Computed values

Task: estimate the PBEsol result for CoTa8Si3 (P422, No. 89).
Answer: density 14.04 g/cm³, energy above competing phases -11 meV/atom and states at Fermi level 0.87 per eV per atom

Q: What does r2SCAN give for LiCs3Ge9 (P4, No. 75)?
A: The density is 3.54 g/cm³ and the cohesive energy is 3.13 eV/atom.

Task: estimate the r2SCAN result for Ni2DySi (Pnma, No. 62).
Answer: density 8.57 g/cm³, energy above competing phases -10 meV/atom and states at Fermi level 0.44 per eV per atom

Task: estimate the r2SCAN result for Cr3Si-type Mo3Si.
Answer: density 9.00 g/cm³, energy above competing phases -63 meV/atom, cohesive energy 5.72 eV/atom and states at Fermi level 0.44 per eV per atom
In experiments on Mo3Si (Pm-3n), the density is 8.9 g/cm³ (A15).

Task: estimate the r2SCAN result for cubic Laves phase V2Hf (no spin).
Answer: density 9.61 g/cm³, cohesive energy 5.17 eV/atom and states at Fermi level 2.508 per eV per atom
Experiment gives V2Hf (Laves C15, Fd-3m) a density of 9.3 g/cm³.

Task: estimate the r²SCAN+rVV10 result for Al3InN4 (I-42m, No. 121).
Answer: density 4.55 g/cm³, energy above competing phases 52 meV/atom and cohesive energy 5.38 eV/atom

Task: estimate the r2SCAN result for A15 W3Si.
Answer: density 16.22 g/cm³, energy above competing phases 64 meV/atom, cohesive energy 7.20 eV/atom and states at Fermi level 0.38 per eV per atom
Experimentally, W3Si (Pm-3n) has a density of 16.2 g/cm³ (X-ray).

Q: What does r2SCAN give for BeSrSi2N4 (P-62c, No. 190)?
A: The density is 3.60 g/cm³, the energy above competing phases is -51 meV/atom and the cohesive energy is 5.70 eV/atom.

Task: estimate the r2SCAN result for AlCo4Mn3 (Im-3m, No. 229).
Answer: density 7.79 g/cm³, cohesive energy 4.26 eV/atom and states at Fermi level 0.511 per eV per atom

Q: What does r2SCAN give for Na3Mg2Zn2Al3S10 (I-42d)?
A: The density is 2.46 g/cm³, the energy above competing phases is 42 meV/atom and the cohesive energy is 3.84 eV/atom.

Task: estimate the r2SCAN result for Ca4Ge3Si (Pm, No. 6).
Answer: density 3.46 g/cm³, energy above competing phases 18 meV/atom, cohesive energy 3.78 eV/atom and states at Fermi level 0.33 per eV per atom

Q: What does r²SCAN+rVV10 give for NiHf5Sb3 (P63/mcm, No. 193)?
A: The density is 12.32 g/cm³, the energy above competing phases is -2 meV/atom, the cohesive energy is 5.82 eV/atom and the states at Fermi level is 0.60 per eV per atom.

Task: estimate the r2SCAN result for GaMo2Hf4C5 (P63/mmc, No. 194).
Answer: density 11.28 g/cm³, energy above competing phases 21 meV/atom, cohesive energy 7.23 eV/atom and states at Fermi level 0.24 per eV per atom

Q: What does PBEsol give for Co3GaC (Pm-3m)?
A: The density is 8.57 g/cm³, the energy above competing phases is -39 meV/atom and the states at Fermi level is 0.40 per eV per atom.

Task: estimate the r2SCAN result for Zr2Te (P63/mmc).
Answer: density 6.99 g/cm³, energy above competing phases 122 meV/atom, cohesive energy 5.17 eV/atom and states at Fermi level 0.43 per eV per atom

Task: estimate the r2SCAN result for Ti2GaN (R-3m).
Answer: density 5.77 g/cm³, cohesive energy 5.52 eV/atom and states at Fermi level 0.411 per eV per atom
Experimentally, Ti2GaN (hexagonal, P63/mmc) has a density of 5.75 g/cm³ (from lattice parameters).